| formula | symmetry | system | theory | remark | result |
|---|---|---|---|---|---|
| Sc2TaNbGe2 | P-4m2 | (001)-oriented surface, 7.4 Å slab | HSEsol | doubtful | density of states N(E) averaged over approximately E_F ± 0.2 eV 0.571 states/eV per atom |
| Pd2AuCu3 | P4/mmm | (110)-oriented surface, 4.3 Å slab | SOGGA | doubtful: it includes the strain energy of another functional's geometry | surface energy per unit area 1.7 J m⁻² |
| SrPdNiZn | R3m | (11-20) surface, 6.4 Å film | N12 | - | density of states N(E) averaged over approximately E_F ± 0.2 eV 0.615 states/eV per atom |
| Pd4Pt2Ge3 | Amm2 | - | PET-OMat-S (machine-learned potential) | - | B_0 160 GPa |
| NbRuNiAl | I-4m2 | Co atom occupying a Ru lattice site (CoRu), 1 out of 8 | GGA-PBEsol | - | density of states N(E) averaged over approximately E_F ± 0.4 eV 0.721 states/eV per atom; spin polarisation in the vicinity of the Fermi level 0.69 %; net spin magnetisation per cell 0.550 Bohr magnetons; highest spin magnetic moment among all atomic sites 0.307 Bohr magnetons |
| Ta8Ir | I4/mmm | - | r²SCAN | - | cell volume per atom 17 A^3/atom |
| MgZrPd2 | P4/mmm | (110)-oriented surface, 9.1 Å slab | mBEEF | doubtful: it includes the strain energy of another functional's geometry | surface energy per unit area 1.2 J m⁻² |
| NaO | Cmce | (110)-oriented surface, 8.6 Å slab | r²SCAN+D3(BJ)-ATM | - | electron affinity χ 0.9 eV |
| K2NbCl6 | P-3m1 | (10-10)-oriented surface, 11.9 Å slab | MACE-MPA-0 (machine-learned potential) | - | surface energy per unit area 0.1 J m⁻² |
| Mg4Rh2Ag3 | P-3m1 | - | r²SCAN+rVV10 | - | density of states N(E) averaged over approximately E_F ± 0.2 eV 0.302 states/eV per atom |
| RuIr5 | Cmmm | neutral Ir monovacancy (VIr) (site 1 of 3), Ru-rich limit, 36-atom supercell | GGA-PBEsol | doubtful | E_f 2.8 eV |
| Ti3TaC2N2 | R-3m | - | GGA-PBEsol | - | lowest Γ-point phonon frequency excluding acoustic modes (imaginary reported as negative) 134.1 cm-1 |